Simulation summary

β-Si3N4(0001) with 6.0 NH2 and 6.0 NH per nm², band of the symmetric N-H stretch of weakly hydrogen-bonded NH2 bonded to Si (3 modes per cell) at the reacting site before the step N-H* + RuCp2 → N-Ru(C5H5)* + CpH, 1.5 nm² cell by rev-vdW-DF2 (remark: such values missed their lab check in r2SCAN+rVV10) => harmonic vibrational frequency (intensity-weighted average) 3391 cm-1
Si3H8(ads) → SiH3SiHSiH3(ads) + H(ads) on Si-terminated RhSi(011), MnP structure with axes b < a < c, at an Cl precoverage of 8.8 nm⁻², simulation cell of 1.58 nm² in the surface plane by r²SCAN+rVV10//rev-vdW-DF2 (remark: the same calculation in rev-vdW-DF2 missed its lab check on clean surfaces' barriers; the barrier may be far too high, as the path may not begin at the reactant's lowest pose; the layer rearranges into a higher form than its reference, and a lower one may exist; the barrier may be too low, as DFT didn't follow the whole path; the clean surface was searched harder than the layer) => ΔΔE_TS (covered − clean, each vs. gas phase) 0.19 eV
Re(0001) with 3.8 O per nm² on its terrace, etch step *ReO2 + *O → ReO3(g) (the Re is an adatom, and takes O from the terrace), 1.05 nm² cell by RPBE//r²SCAN+rVV10 (remark: not checked against measurements) => ΔE_rxn (to adsorbed products) 0.44 eV, reaction energy with the product kept adsorbed in its lowest-energy geometry found 0.44 eV
attack of aqueous HF on Si(SiH3)3–H (molecular model of Si) with Si–H bond rupture, associative pathway, 2 additional explicit waters, etchant concentration 1 mol/L by ωB97M-V/SMD//B3LYP-D4 (remark: this method missed its lab check) => E_elec(RC) rel. to isolated reactants -18.1 kJ/mol, electronic energy of TS1 (Si–F bond formation and 2 H transfers) relative to the separated reactants 61.8 kJ/mol, electronic energy of the adduct intermediate relative to the separated reactants 63.0 kJ/mol, electronic energy of the second transition state relative to the separated reactants (Si-H breaks and 2 H transfers) 94.8 kJ/mol, ΔEel(separated reactants → product complex) -57.0 kJ/mol
splitting of surface-bound N2H4 into 2 surface-bound NH2 fragments on ruthenium(0001) with a pre-existing fluorine coverage of 11.8 atoms per nm², simulation cell of 1.02 nm² in the surface plane by RPBE//rev-vdW-DF2 => forward activation barrier from the adsorbed reactant 1.69 eV, reverse barrier referenced to the products adsorbed separately 1.06 eV, ΔΔE_TS (covered − clean, each vs. gas phase) 0.38 eV
GaN, Al_{Ga}-Mn_{Ga}, charge +1, spin 3/2, about C1 symmetry, nucleus: Al with 4 N at 1.88 to 1.90 Å, part of the defect, 3.21 Å from the atom with the most spin by HSE06 (remark: the isotropic part lacks core polarization) => ²⁷Al isotropic hyperfine coupling constant 6.25 MHz, b(²⁷Al) = (A∥ − A_iso)/2 0.77 MHz
GaAs, Bi_{Ga} defect, charge 0, atom: Ga with 4 As at 2.42 to 2.46 Å, 4.1 Å from the defect by r²SCAN => QTAIM atomic charge of Ga in the ground state 0.67 e, Bader charge difference Δq of Ga (defective minus pristine crystal) 0.00 e
zinc-blende GaP (space group F-43m), vacancy of P, net spin 1 μB at charge 0 and 0 μB at charge -1 by r²SCAN (remark: one charge is never the lowest (negative U); this method missed its lab check) => (0/-) defect level above the top of the valence band 0.80 eV, (0/-) defect level below the bottom of the conduction band 1.05 eV
p(2×2) asymmetric-dimer reconstruction of clean Ge(100), surface Ge atom (bonded to 3 Ge, and to N of the adsorbate; 0.5 Å below the adsorbate-free surface's top heavy atom; one of 2 alike) beside the adsorbed product of the step Ti(NMe2)4 → Ti(NMe2)3* + NMe2*, θ = 0.78 nm⁻² by PBEsol ΔSCF on r²SCAN+rVV10 geometries (remark: its lab check passed, but had no case like this; a 3p hole stands in for the 3d one; the product may have lower forms) => EB(Ge 3d5/2) (adsorbate-free surface E_vac = 0, calibrated to one experimental line) 33.89 eV, Ge 3d5/2 CLS relative to the substrate component 0.06 eV
decomposition of surface-bound N2H4 to surface-bound NH2NH and H on Mo(110) with 2.7 coadsorbed N(CH3)2 per nm², simulation cell of 1.12 nm² in the surface plane by RPBE//rev-vdW-DF2 (remark: any barrier to entering the layer is left out) => transition-state energy referenced to the vapour-phase reactant 0.09 eV
amorphous InGaO_x (In/Ga = 1/5), O atom (neighbours Ga at 1.85 Å (which has 4 O), Ga at 1.91 Å (4 O), Ga at 1.96 Å (4 O); 2.23 Å from the defect) at an O vacancy (charge +2; the missing O was bonded to 3 Ga; nearest metals Ga at 1.8 Å, Ga at 2.3 Å, Ga at 2.4 Å, Ga at 2.5 Å and In at 3.5 Å), broadening of 1 eV, energy axis shifted so the ZnO peak matches experiment by r²SCAN with half a core hole (remark: such values missed their lab check; a learned potential made the glass) => O K-edge absorption onset at a cross section of 0.25 Mb 532.96 eV, centre of gravity of the oxygen K-edge X-ray absorption spectrum over 528–548 eV 539.05 eV, energy of the 1st of 3 peaks in the oxygen K-edge X-ray absorption spectrum 535.0 eV, position of the 2nd of 3 oxygen K-edge absorption peaks 539.9 eV, energy of the 3rd of 3 peaks in the O K-edge XAS spectrum 546.0 eV
dipolar dissociation (DD) of an isolated MgH(NiPr2) molecule by electron impact to give MgH⁻ and isomerized NiPr2⁺ by r²SCAN-D4//ωB97X-D3(BJ) (remark: not checked against measurements) => thermodynamic energy threshold E_thr at 0 K 6.86 eV